Within SevenNet-0 (machine-learned potential), Sc2InGaO6 [Cm] (Cm order with 57% unlike pairs) (remark: doubtful: the cells may differ in a second way, such as a distortion that only some of them made, so their differences needn't come from the stated change) is found to have an energy relative to the Cm ordering with 29% unlike pairs of -34.12 meV atom⁻¹.